First-principles data

Crystal, Space group, Method, Result
Zr6FeSi2, P-62m, DFT (r2SCAN), hyperbolic bandwidth 0.00 eV; absorptive part ε_2 of the interband dielectric function averaged from 800 to 2500 nm 44
monoclinic Bi₂O₁₁Te₄, -, DFT (r2SCAN), ratio of bulk to shear moduli (K/G) 1.57; compressional wave velocity 3.29 km/s; shear-wave speed c_s 1.93 km/s; average speed of sound 2.14 km/s; Debye temperature θ_D 255 K; minimum phonon thermal conductivity 0.64 W m-1 K-1
BaPd₂Si, Pnma, DFT (r2SCAN), unscreened Drude plasma frequency ħω_p 1.88 eV; smallest eigenvalue of the unscreened plasma frequency tensor 1.49 eV; lowest plasmon energy 11.35 eV; localized surface plasmon resonance quality factor −ε_1/ε_2 at 633 nm 0.16; fraction of incident sunlight absorbed by an opaque specimen 49 %; fraction of daylight transmitted by a 10-nm-thick film 37 %
CaHNaO₄Si, P2₁, DFT (r2SCAN), stiffness matrix element C46 5.8 GPa
C₂CsInO₆, R3̄, DFT (r2SCAN), n-type DOS effective mass 1.2 m₀; conduction band effective density of states N_c at 300 K 3.4e+19 cm^-3; CB1–CB2 separation 1.02 eV; m_h* 6.7 m₀; m_h* (DOS) 15 m₀; valence band effective density of states N_v at 300 K 1.5e+21 cm^-3
S₂TeY₂, P3̄m1, r2SCAN+rVV10, abs(C_Q) for S 1.72 MHz; maximum sulfur nuclear quadrupole resonance (NQR) frequency 0.858 MHz
Ca2(BO3)Cl, P21/c, DFT (r2SCAN), formation energy from the elements -3.08 eV per atom
In₄MnSe₈Zn, P4̄, r2SCAN+rVV10, in-plane (ab) hole effective mass 1.5 m₀; hole effective mass along c 1.6 m₀